crystal; symmetry; case; functional; remark; result
orthorhombic Au₃In; Fmmm, No. 69; -; PBE; -; density of electronic states g(E) within roughly 0.4 eV on either side of the Fermi level 0.269 states/eV per atom
romarchite (OSn); -; V_Sn⁰, (001)-oriented, in-plane biaxial strain of -0.75%, supercell size 32 atoms; PBE+D3(BJ); -; density of electronic states g(E) within roughly 0.4 eV on either side of the Fermi level 0.115 states/eV per atom
orthorhombic CoNiSi₄; Pmmn, No. 59; Pt_Co, site fraction 1/4; revPBE; -; density of electronic states g(E) within roughly 0.4 eV on either side of the Fermi level 0.184 states/eV per atom
orthorhombic BeInN; Cmce, No. 64; -; PBE; -; density of electronic states g(E) within roughly 0.4 eV on either side of the Fermi level 0.096 states/eV per atom
trigonal MoSSe₃V; P3m1, No. 156; P_Se (site 1 of 3), 8.33% P-doped, under -1% (0001) epitaxial strain; PBE+D3(BJ); -; "density of electronic states g(E) within roughly 0.4 eV on either side of the Fermi level 0.466 states/eV per atom; spin polarization around the Fermi energy -20.51 %; total magnetic moment per cell 3.237 μB; largest on-site spin moment 0.756 μB"
hexagonal NbS₂Se₂W; P6̄m2, No. 187; Oᵢ⁰, 24-atom supercell; PBE; doubtful; density of electronic states g(E) within roughly 0.4 eV on either side of the Fermi level 0.467 states/eV per atom
trigonal AlCoIr₂; P3̄m1, No. 164; -; PBE; -; "density of electronic states g(E) within roughly 0.4 eV on either side of the Fermi level 0.848 states/eV per atom; largest on-site spin moment 1.733 μB"
HfZrSe2Te2; P-3m1; Ti substituting for Hf, 1 in 4; vdW-DF; doubtful; density of electronic states g(E) within roughly 0.4 eV on either side of the Fermi level 0.283 states/eV per atom
Mo6PtAl; Pm-3; neutral Pt-on-Al antisite, 32-atom cell; PBE; -; density of electronic states g(E) within roughly 0.4 eV on either side of the Fermi level 0.774 states/eV per atom
FeNiB2; Pmc21; -; PBEsol; -; density of electronic states g(E) within roughly 0.4 eV on either side of the Fermi level 0.404 states/eV per atom
hexagonal S₄VW; P6̄m2, No. 187; -; r2SCAN; -; "density of electronic states g(E) within roughly 0.4 eV on either side of the Fermi level 0.159 states/eV per atom; spin polarization around the Fermi energy -37.63 %; largest on-site spin moment 0.843 μB"
orthorhombic AgAl₃; Cmmm, No. 65; V_Al⁰ (next to 2 Ag and 10 Al), 32-atom supercell; revPBE+D3(BJ); -; density of electronic states g(E) within roughly 0.4 eV on either side of the Fermi level 0.366 states/eV per atom
orthorhombic CSi; Imm2, No. 44; -; PBEsol; -; density of electronic states g(E) within roughly 0.4 eV on either side of the Fermi level 0.199 states/eV per atom
NbSSe; -; P_Se in a sheet, site fraction 1/12; PBEsol; doubtful: the average over energy may be far from the value at the Fermi level itself, and can even change the other way; density of electronic states g(E) within roughly 0.4 eV on either side of the Fermi level 0.666 states/eV per atom
hexagonal S₂Te₂VW; P6̄m2, No. 187; -; r²SCAN+rVV10; -; "density of electronic states g(E) within roughly 0.4 eV on either side of the Fermi level 0.326 states/eV per atom; spin polarization around the Fermi energy -47.36 %; largest on-site spin moment 0.861 μB"
PdPtSbBi; P3m1; neutral Pt-on-Bi antisite, 36-atom cell; r2SCAN; doubtful: the average over energy may be far from the value at the Fermi level itself, and can even change the other way; density of electronic states g(E) within roughly 0.4 eV on either side of the Fermi level 0.530 states/eV per atom
RuRhAl; I4mm; neutral Rh vacancy, 27-atom cell; PBE; -; density of electronic states g(E) within roughly 0.4 eV on either side of the Fermi level 1.183 states/eV per atom
Nb2CO; R-3m; -; LDA; -; density of electronic states g(E) within roughly 0.4 eV on either side of the Fermi level 0.350 states/eV per atom
trigonal Mo₂Nb; P3̄m1, No. 164; V_Nb⁰, 27-atom supercell; r2SCAN; -; density of electronic states g(E) within roughly 0.4 eV on either side of the Fermi level 0.638 states/eV per atom
cubic Co₄NbTi; F4̄3m, No. 216; W_Nb, site fraction 1/4; PBE; -; "density of electronic states g(E) within roughly 0.4 eV on either side of the Fermi level 1.544 states/eV per atom; spin polarization around the Fermi energy -10.84 %; largest on-site spin moment 0.434 μB"
trigonal Ge₂PbSi; P3m1, No. 156; Si_Ge⁰ (next to 1 Pb and 3 Si), 32-atom supercell; LAK; -; density of electronic states g(E) within roughly 0.4 eV on either side of the Fermi level 0.096 states/eV per atom
Sn2AsP; P4/mmm; -; PBE+D3(BJ); -; "density of electronic states g(E) within roughly 0.4 eV on either side of the Fermi level 0.341 states/eV per atom; alloy formation enthalpy from the Fm3̄m parent compounds SnP and SnAs 15.47 meV atom⁻¹; Hill-averaged shear modulus G_H 41.34 GPa; polycrystalline Young's modulus (Hill) 104.6 GPa; ν_VRH 0.265; longitudinal wave velocity of the polycrystalline aggregate 4.538 km s⁻¹"
monoclinic ordered Si₂.₅Ge₁.₅C; Cm, No. 8; V_Si⁰ (site 4 of 5), 30-atom supercell; r2SCAN; doubtful: a label or description may not fit the structure that was computed; density of electronic states g(E) within roughly 0.4 eV on either side of the Fermi level 0.158 states/eV per atom
L10 NiPt; P4/mmm; -; PBE; doubtful: the average over energy may be far from the value at the Fermi level itself, and can even change the other way; density of electronic states g(E) within roughly 0.4 eV on either side of the Fermi level 1.450 states/eV per atom
rhombohedral AlCu; R3̄m, No. 166; V_Al⁰, 32-atom supercell; PBEsol; -; density of electronic states g(E) within roughly 0.4 eV on either side of the Fermi level 0.354 states/eV per atom
tetragonal Al₅CoW₂; P4/mmm, No. 123; -; PBEsol; -; "density of electronic states g(E) within roughly 0.4 eV on either side of the Fermi level 0.486 states/eV per atom; spin polarization around the Fermi energy -41.44 %; largest on-site spin moment 1.248 μB"
FeS; -; sheet; r2SCAN; -; density of electronic states g(E) within roughly 0.4 eV on either side of the Fermi level 0.486 states/eV per atom
TaAl3; Pm-3m; -; LAK; -; density of electronic states g(E) within roughly 0.4 eV on either side of the Fermi level 0.487 states/eV per atom
Pt; Fm-3m; -; PBE; doubtful; density of electronic states g(E) within roughly 0.4 eV on either side of the Fermi level 1.547 states/eV per atom
trigonal Ga₂NP; P3m1, No. 156; -; PBEsol+D3(BJ); -; density of electronic states g(E) within roughly 0.4 eV on either side of the Fermi level 0.069 states/eV per atom
orthorhombic Mo₃NbSe₈; Pmm2, No. 25; -; GFN1-xTB (tight binding); doubtful: it relaxed to a cell whose proportions differ from the given one's by over 8%; density of electronic states g(E) within roughly 0.4 eV on either side of the Fermi level 0.321 states/eV per atom
trigonal ordered PdTeSe₀.₅S₀.₅; P3m1, No. 156; -; rev-vdW-DF2; -; density of electronic states g(E) within roughly 0.4 eV on either side of the Fermi level 0.459 states/eV per atom